{"formula": "SnPb2Cd2S5", "sg": "Cm", "xc": "PET-MAD-S 1.6+D3(BJ) (machine-learned potential)", "remark": "doubtful: the cell and its end members may not have kept one structure", "enthalpy of mixing ΔH_mix from the C2/m end members Pb3Cd2S5 and Sn3Cd2S5 [meV atom⁻¹]": -0.234}